InGaZnO4 in the amorphous state, reaction In-O + H2S → In-SH + H-O of one molecule with one In-O bond, reaction product at a typical 2.13 Å bond, attacked In 6-fold coordinated by O, leaving O bound to 1 Ga and 2 In at 98° and 136° to the bond by r²SCAN+rVV10 (remark: a learned potential made the glass; other bonds change too; the molecule falls apart with no barrier) => separation between the In under attack and the departing O 3.54 Å, distance from the molecule-derived S to the attacked In site 2.43 Å, r(S_mol···H_transferred) 2.48 Å, distance between the leaving O and the transferred H 0.98 Å